First-principles data

AuAgSr4O4F2 in C2/m by GGA-PBEsol => one-third of the trace of the high-frequency dielectric tensor 3.720, orientationally averaged refractive index in the long-wavelength limit 1.929
ordered InBr0.5Cl0.5 in P4/mmm, superlattice with a 1 + 1 repeat by GGA-PBEsol (remark: doubtful) => one-third of the trace of the high-frequency dielectric tensor 6.839, orientationally averaged refractive index in the long-wavelength limit 2.615
Na4SiGeO6 in Cm, 1 + 1 superlattice by SOGGA => one-third of the trace of the high-frequency dielectric tensor 2.595, orientationally averaged refractive index in the long-wavelength limit 1.611
AuAgSr2Ba2O4F2 in C2/m, superlattice with a 4 + 4 repeat by GGA-PBEsol => one-third of the trace of the high-frequency dielectric tensor 3.747, orientationally averaged refractive index in the long-wavelength limit 1.936
Hf2Au2InGa in R3m, 1 + 1 superlattice by GGA-PBEsol (remark: doubtful) => one-third of the trace of the high-frequency dielectric tensor 21.22, orientationally averaged refractive index in the long-wavelength limit 4.607